{"formula": "C8H5LiO4", "sg": "P21/c", "xc": "DFT-HSE06", "calculated E_g (direct) [eV]": 4.34, "calculated E_gap with SO coupling [eV]": 4.23}
{"formula": "Ca3Rh4Sb4", "sg": "Immm", "xc": "DFT-r2SCAN", "unscreened intraband plasma energy [eV]": 3.15, "minimum unscreened plasma energy over polarizations [eV]": 2.73, "lowest plasmon frequency [eV]": 15.57, "solar absorptance at zero transmittance [%]": 50, "T_vis of a 10 nm film [%]": 31, "width of the photon-energy range with hyperbolic dispersion [eV]": 0.00}
{"formula": "YbRe3O12", "sg": "P63/m", "xc": "r²SCAN shifted to the HSE06 gap", "ordinary-ray index of refraction at a wavelength of 589 nm": 1.81, "n (E ∥ c, λ = 589 nm)": 1.79}
{"formula": "V5Cr3", "sg": "P4/mmm", "xc": "DFT-r2SCAN", "small-sphere absorption in water over the 400–700 nm range [μm²/μm³]": 8.6, "small-sphere absorption in water over the 700–1350 nm range [μm²/μm³]": 4.9}
{"formula": "FeTa4Zn", "sg": "P4/mcc", "xc": "DFT-r2SCAN", "Ta-5d N(E_F) per eV per Ta atom": 0.77, "Fe-3d N(E_F) per eV per Fe atom": 0.59, "Zn-3d N(E_F) per eV per Zn atom": 0.027}
{"formula": "Pd2Pt4Bi", "sg": "C2/m", "xc": "DFT-r2SCAN", "C11 [GPa]": 283, "C12 [GPa]": 183, "C13 [GPa]": 146, "C22 [GPa]": 233, "C23 [GPa]": 166, "C33 [GPa]": 212}
{"formula": "α-cadmium sulphate", "sg": "Pmn2_1", "xc": "DFT-r2SCAN", "effective mass of holes in the b direction [m0]": 2.5, "effective hole mass parallel to a [m0]": 5.5, "c-axis hole mass m_h,c [m0]": 10}
{"formula": "C13H11N3O2S", "sg": "P-1", "xc": "r²SCAN+rVV10", "E_form [eV atom⁻¹]": -0.06}